We ran PW91+SOC on a sheet of ReMoS4 (-0.8% in-plane biaxial strain) and found that its work function is 4.60 eV.
We ran DFT (LDA) on a sheet of ZrTiSe2Te2 (remark: doubtful) and found that its work function is 5.19 eV.
We ran DFT-PBE on a sheet of PtHfSe10 (keeping the HfZrSe10 lattice) (remark: doubtful) and found that its work function is 5.02 eV.
When a sheet of Mo3WO12 (+2% in-plane uniaxial strain perpendicular to the shortest lattice vector) is calculated with DFT (LDA) (remark: doubtful), the work function is 8.30 eV.
We ran DFT (LDA) on a sheet of La2TeI2 and found that its work function is 4.02 eV.
We ran revPBE on a sheet of TiSe2 and found that its work function is 5.26 eV.
When a sheet of Ga2SeTe2 (keeping the Sb2SeTe2 lattice) is calculated with DFT-PBE, the work function is 5.41 eV.
We ran DFT-PBEsol on a sheet of NbWSe3S and found that its work function is 5.53 eV.
We ran DFT-PBE on a sheet of SnHfZr2Te8 and found that its work function is 5.20 eV.
We ran revPBE on a sheet of InAsS4 and found that its work function is 6.08 eV.
We ran DFT-PBEsol on a sheet of NbTe2 (remark: doubtful) and found that its work function is 4.69 eV.
We ran DFT-PBE on a sheet of SnTiSe4 (+1.6% in-plane biaxial strain) and found that its work function is 5.90 eV.